Computed values

| Crystal | System | Functional | Aluminum-27 nuclear quadrupole coupling eQV_zz/h [MHz] | Atomic spin population (Voronoi partitioning) [electrons] |
|---|---|---|---|---|
| AlN | B–Mg defect pair (BAl–MgAl), charge +1, spin 1, about Cs symmetry, nucleus: Al with 4 N at 1.87 to 1.92 Å, 1.92 Å from the atom with the most spin | DD-PBE0 on HSE06 geometries | 5.57 | 0.002 |